Calculated properties

DFT (PBE) gives NbTaN2 (Cm) a density of states within about 0.4 eV of the Fermi energy of 0.395 states/eV per atom.

GFN1-xTB (tight binding) predicts that WZr2SnS8 (P3m1) (remark: doubtful: it relaxed to a cell whose proportions differ from the given one's by over 8%) has a density of states within about 0.4 eV of the Fermi energy of 0.368 states/eV per atom.